r2SCAN gives a cubic AlPdIrZr(110) slab (space group F$\bar{4}$3m) (9.0 Å thick film) an average nearest-neighbor distance ⟨d$_{NN}$⟩ of 2.654 Å, a film thickness (nucleus to nucleus) of 6.953 Å and a closest atom–atom distance of 2.556 Å.
r²SCAN+D3(BJ) predicts that a 2D sheet of monoclinic PtSe$_4$ (space group P2$_1$/c) (2L) has an average nearest-neighbor distance ⟨d$_{NN}$⟩ of 2.379 Å, a separation of the outermost nuclei along the surface normal of 10.44 Å and an average spacing between neighboring layers of 6.624 Å.
r2SCAN gives the (11-20) surface of Nb4SnC2P (space group P-6m2) (8.1 Å film) an average nearest-neighbor distance ⟨d$_{NN}$⟩ of 2.279 Å, a film thickness (nucleus to nucleus) of 7.036 Å and a closest atom–atom distance of 2.065 Å.
r2SCAN predicts that a trigonal Sn$_2$Ru$_3$Sc(10$\bar{1}$0) slab (space group P$\bar{3}$m1) (3.9 Å thick film) has an average nearest-neighbor distance ⟨d$_{NN}$⟩ of 2.491 Å, a film thickness (nucleus to nucleus) of 4.424 Å and a closest atom–atom distance of 2.296 Å.
r2SCAN gives a cubic Ga$_2$Nb$_3$C(001) slab (space group P4$_1$32) (3.5 Å thick film) an average nearest-neighbor distance ⟨d$_{NN}$⟩ of 2.280 Å, a film thickness (nucleus to nucleus) of 2.644 Å and a closest atom–atom distance of 2.034 Å.
r²SCAN+rVV10 predicts that a 2D sheet of trigonal MoSnPtS$_6$ (space group P312) (1 monolayer) has an average nearest-neighbor distance ⟨d$_{NN}$⟩ of 2.418 Å, a separation of the outermost nuclei along the surface normal of 2.676 Å and a unit cell dimension a of 6.235 Å.
HSE06 gives an orthorhombic Pb$_2$SrF$_6$(001) slab (space group Immm) (12.4 Å thick film) an average nearest-neighbor distance ⟨d$_{NN}$⟩ of 2.450 Å, a film thickness (nucleus to nucleus) of 10.14 Å and a closest atom–atom distance of 2.402 Å.
PBEsol predicts that a (11$\bar{2}$0) surface slab of SnZnYb (approx. thickness 9 Å, Si instead of the outermost Sn) has an average nearest-neighbor distance ⟨d$_{NN}$⟩ of 2.684 Å, a separation of the outermost nuclei along the surface normal of 7.077 Å and a substituent–host NN distance in the slab of 2.487 Å.